harmonic transition-state theory on RPBE//rev-vdW-DF2 gives the Zn(C2H5)2F* fragmentation step giving Zn(C2H5)F* + C2H5* on an Ir(111) slab (remark: no saddle, as the path falls straight to the products; a reactant or product has no intact minimum) a log10 of the backward rate constant in s⁻¹ (300 °C, per site at unit coverages) of -0.2.
harmonic transition-state theory on RPBE//rev-vdW-DF2 predicts that the reaction SiHI2* → SiI2* + H* on Si-terminated C49-TiSi2(021) (axes a < c < b) (remark: an adsorbate has partly split; a lower path, on which other bonds change too, may exist) has a log10 of the backward rate constant in s⁻¹ (300 °C, per site at unit coverages) of 8.1.
harmonic transition-state theory on rev-vdW-DF2 predicts that the reaction CH3C(N)NC* → CH3CN* + CN* on Al/Co-terminated CoAl(110) (remark: this method missed its lab check on barriers) has a log10 of the backward rate constant in s⁻¹ (300 °C, per site at unit coverages) of 1.8.
harmonic transition-state theory on RPBE//rev-vdW-DF2 gives the reaction Ru(PhEt)(chd)* + O* → Ru(cyclo[CH2CHCHCHCHCH])(PhEt)* + OH* on Ru(10-15) (PhEt: ethylbenzene, chd: 1,3-cyclohexadiene) (remark: the barrier may be far too high, as the path may not begin at the reactant's lowest pose) a log10 of the backward rate constant in s⁻¹ (300 °C, per site at unit coverages) of 0.5.